Computed values

Compound	Space group	System	Functional	Remark	Substitution energy [eV]
cadmium tin diphosphide (CdSnP2)	R3m, No. 160	In at the Sn position, 1/7 substitution	MACE-MPA-0 (machine-learned potential)	-	-0.25
HgZnSeTe	Pmm2, No. 25	Bi at the Te position, 1/8 substitution	SevenNet-0 (machine-learned potential)	-	0.85
ScCrC2	P63/mmc, No. 194	O at the C position, 1/16 substitution	GGA-PBEsol	-	-3.01
Sn2Si3Ge5	I-4m2, No. 119	Al at the Si position (site 2 of 2), 1/9 substitution	DFT-LDA	doubtful: it includes the strain energy of another functional's geometry	-0.01
α-diplatinum silicide	-	As at the Si position, 1/8 substitution	PET-MAD-S 1.6 (machine-learned potential)	doubtful	2.01
GeSi3O8	Cmmm, No. 65	N at the O position (site 1 of 3), 1/16 substitution	SevenNet-l3i5 (machine-learned potential)	-	4.84
BaTiO3	Cmm2	H substituting for O (6-fold site), under +2.4% of biaxial strain in the (110) plane, 1 in 18	GGA-PBE	-	4.17
Ag9In2Sn	P2/m	Li substituting for Ag (site 4 of 4), 1 in 18	r²SCAN	-	-0.69
silver manganese phosphate (AgMnPO4)	P-1, No. 2	Si at the P position (site 1 of 2), 1/4 substitution	r²SCAN	doubtful	-0.42
3C-aluminium nitride	-	Ge at the Al position, 1/27 substitution	r²SCAN	-	4.63
sudovikovite (platinum(IV) selenide)	-	Bi at the Se position, +1.6% biaxial strain in the (0001) plane, 1/18 doping	rSCAN	doubtful: it includes the strain energy of another functional's geometry	0.08
SnGe4Si	P3m1	N substituting for Ge (site 7 of 8), 1 in 24	SevenNet-0+D3(BJ) (machine-learned potential)	-	1.13
GaAl6	R-3m, No. 166	Pb at the Al position (site 2 of 3), 1/24 substitution	GGA-PBEsol	-	1.48
ZrFePdSi2	I-4m2, No. 119	Mo at the Zr position, 1/5 substitution	PET-OMAD-S (machine-learned potential)	-	2.88
MgScAlO4	R3m, No. 160	Zn at the Al position, 1/4 substitution	GGA-PBE	-	5.50
SrPd2As2	I4/mmm	Sn substituting for As, 1 in 10	GGA-PBEsol	-	0.14
ThIrGa	P31m	Ag substituting for Ir (next to 3 Ga and 6 Th), 1 in 9	GGA-PBEsol	-	1.59
CdZnSeTe	R3m, No. 160	In at the Cd position, 1/7 substitution	revPBE	doubtful: it includes the strain energy of another functional's geometry	0.80
Pt3SSe5	-	N substituting for S in a sheet, 1 in 4	SevenNet-0 (machine-learned potential)	-	2.54
Si4Ge3C	P-43m	P substituting for Ge, 1 in 12	GGA-PBEsol	-	-0.43
Ga8As7Sb	Cm, No. 8	In at the Ga position (site 4 of 8), 1/24 substitution	GGA-PBEsol	-	0.26
CaHgGeSe3	P-6, No. 174	In at the Ge position, 1/6 substitution	LAK	doubtful: it includes the strain energy of another functional's geometry	-0.53
zeta′-Au5Sn	-	Sb at the Sn position, 1/4 substitution	GGA-PBE	doubtful: it includes the strain energy of another functional's geometry	0.38
SiGe	R3m, No. 160	Ga at the Si position (next to 4 Si), 1/16 substitution	GGA-PBE	-	0.44
Ca4SiGe	P4/mmm, No. 123	P at the Ge position, 1/4 substitution	SevenNet-0 (machine-learned potential)	-	-1.15
In6As5Sb	Pm, No. 6	Se at the As position (site 4 of 5), 1/10 substitution	PET-MAD-S 1.6 (machine-learned potential)	-	-0.51
TiP-type hafnium monophosphide	P63/mmc, No. 194	C at the P position (site 2 of 2), 1/16 substitution	GGA-PBEsol	-	1.03
CdZnSSe	R3m, No. 160	B at the Zn position (next to 4 S), 1/8 substitution	SevenNet-l3i5+D3(BJ) (machine-learned potential)	-	2.33
Ga6PAs5	P3m1, No. 156	Be at the Ga position (site 4 of 6), 1/18 substitution	PET-OMat-S+D3(BJ) (machine-learned potential)	-	0.59
Sn2S3Se	Ima2, No. 46	Te at the Se position, 1/4 substitution	PET-OMat-S (machine-learned potential)	-	0.56
Al2AsSb	P3m1, No. 156	P at the As position, 1/9 substitution	MACE-MPA-0 (machine-learned potential)	-	-0.14
Y5Si3	P63/mcm	In substituting for Si, 1 in 12	rev-vdW-DF2	doubtful: it includes the strain energy of another functional's geometry	1.08